formula; symmetry; case; theory; remark; electron affinity χ [eV]; observed
indium antimonide(001) surface; P4₂/mnm; 11.6 Å thick; DFT (LDA); -; 4.58; InSb (cubic, F-43m): electron affinity = 4.59 eV
Ba₂Hf₃O₈(110) surface; C2/m; 11.4 Å thick; TM; doubtful: the result may have an error that comes from the set-up or the analysis; 2.43; -
Al2GeO5; Cmcm; (001) surface, 4.7 Å film; DFT-r2SCAN; -; 2.85; -
SnSTe(110) surface; Imma; 11.1 Å thick; DFT-r2SCAN; doubtful: this method may have relaxed the cell to another structure than the given one; 5.18; -
α-gallium telluride; -; sheet, 1 layer thick; PBE0@PBE; -; 2.88; -
KHg₂AlS₄(001) surface; I222; 12.7 Å thick; r²SCAN+D3(BJ)-ATM; -; 4.11; -
Ca₂CdSb₂(010) surface; Pnma; 9.2 Å thick; DFT-r2SCAN; -; 3.19; -
Li2MnTeO6; C2; (100) surface, 7.1 Å film; HISS; -; 5.29; -
BiInTe₃; P2₁/m; sheet, layer count 2; PBEsol+D3; -; 4.79; -
FeSbSe; P21/c; (010) surface, 6.0 Å film; DFT-r2SCAN; -; 4.64; -
ordered GaAs₀.₄Sb₀.₆(100) surface; I4̄m2; 6.3 Å thick; DFT-r2SCAN; -; 4.63; -
Pb2CdSnTe4; R3m; (11-20) surface, 11.2 Å film; DFT-PBEsol; -; 4.11; -